Simulation summary

Q: What does ωB97M-V//ωB97X-D3(BJ) give for gaseous CrF2 (name: chromium difluoride)?
A: The Cr 4s share of the extra electron's orbital in the relaxed anion is 59 %, the Cr 3d share of the extra electron's orbital in the relaxed anion is 40 % and the root-mean-square radius of the extra electron's orbital in the relaxed anion is 1.8 Å.